Calculated properties

We ran PBEsol+DMFT on trigonal Fe3Co4Ge2 in P-3m1 and found that its largest screened d-shell local moment in the paramagnetic phase is 2.504 Bohr magnetons and its max. d-shell μ_inst is 2.710 Bohr magnetons.
When WC-type MoC ((10-10) biaxial strain, ε = +2%) is calculated with PBEsol+DMFT, the largest screened d-shell local moment in the paramagnetic phase is 0.028 Bohr magnetons, the max. d-shell μ_inst is 1.708 Bohr magnetons and the quasiparticle mass enhancement is 1.063.
When tetragonal KVF2Cl2 in P4/mmm is calculated with PBEsol+DMFT, the largest screened d-shell local moment in the paramagnetic phase is 1.984 Bohr magnetons and the max. d-shell μ_inst is 2.134 Bohr magnetons.
When tetragonal Ti7Au in P4/mmm is calculated with PBEsol+DMFT, the largest screened d-shell local moment in the paramagnetic phase is 0.309 Bohr magnetons, the max. d-shell μ_inst is 1.700 Bohr magnetons and the quasiparticle mass enhancement is 1.262.
We ran PBEsol+DMFT on tetragonal MoMn2Pt in P4/mmm (with the lattice vectors of CrMn2Pt) and found that its largest screened d-shell local moment in the paramagnetic phase is 0.904 Bohr magnetons, its max. d-shell μ_inst is 2.194 Bohr magnetons and its quasiparticle mass enhancement is 2.078.
We ran PBEsol+DMFT on cubic V4SiSe8 in F-43m and found that its largest screened d-shell local moment in the paramagnetic phase is 0.870 Bohr magnetons, its max. d-shell μ_inst is 2.006 Bohr magnetons and its quasiparticle mass enhancement is 2.152.
When Nb2AlSiGe in Imm2 is calculated with PBEsol+DMFT, the largest screened d-shell local moment in the paramagnetic phase is 0.112 Bohr magnetons, the max. d-shell μ_inst is 1.743 Bohr magnetons and the quasiparticle mass enhancement is 1.097.
We ran PBEsol+DMFT on tetragonal WNi2Al in P4/mmm and found that its largest screened d-shell local moment in the paramagnetic phase is 0.078 Bohr magnetons, its max. d-shell μ_inst is 0.995 Bohr magnetons and its quasiparticle mass enhancement is 1.183.
We ran PBEsol+DMFT on cubic LiNbPtZn in F-43m and found that its largest screened d-shell local moment in the paramagnetic phase is 0.047 Bohr magnetons and its max. d-shell μ_inst is 1.782 Bohr magnetons.
When orthorhombic Al3Ni2 in Immm ((100) biaxial strain, ε = -2%) is calculated with PBEsol+DMFT, the largest screened d-shell local moment in the paramagnetic phase is 0.026 Bohr magnetons, the max. d-shell μ_inst is 0.938 Bohr magnetons and the quasiparticle mass enhancement is 1.133.
When trigonal HfNbN2 in P-3m1 is calculated with PBEsol+DMFT, the largest screened d-shell local moment in the paramagnetic phase is 0.062 Bohr magnetons, the max. d-shell μ_inst is 1.574 Bohr magnetons and the quasiparticle mass enhancement is 1.033.
When monoclinic Co5Si in P2/m is calculated with PBEsol+DMFT, the largest screened d-shell local moment in the paramagnetic phase is 0.579 Bohr magnetons, the max. d-shell μ_inst is 1.542 Bohr magnetons and the quasiparticle mass enhancement is 1.970.
We ran PBEsol+DMFT on hexagonal Fe5Co in P-62m and found that its largest screened d-shell local moment in the paramagnetic phase is 0.395 Bohr magnetons, its max. d-shell μ_inst is 1.872 Bohr magnetons and its quasiparticle mass enhancement is 1.579.
When cubic WRu2Cu in Fm-3m is calculated with PBEsol+DMFT, the largest screened d-shell local moment in the paramagnetic phase is 0.105 Bohr magnetons, the max. d-shell μ_inst is 1.506 Bohr magnetons and the quasiparticle mass enhancement is 1.119.
We ran PBEsol+DMFT on hexagonal MoVTe4 in P-6m2 and found that its largest screened d-shell local moment in the paramagnetic phase is 0.811 Bohr magnetons, its max. d-shell μ_inst is 2.026 Bohr magnetons and its quasiparticle mass enhancement is 1.808.
We ran PBEsol+DMFT on tetragonal Zr2MnFeRu4 in I4/mmm and found that its largest screened d-shell local moment in the paramagnetic phase is 3.566 Bohr magnetons and its max. d-shell μ_inst is 3.744 Bohr magnetons.